Calculations on TaNbO5 (space group Pm) (+1% biaxial strain in the (001) plane) with GGA-PBEsol yield an a of 3.879 angstrom, a lattice constant b of 3.893 angstrom, a c lattice constant of 6.752 angstrom, a calculated density of 6.014 g/cc, an average nearest-neighbor distance ⟨d_NN⟩ of 1.937 angstrom and a d_min(O–first shell) of 1.869 angstrom.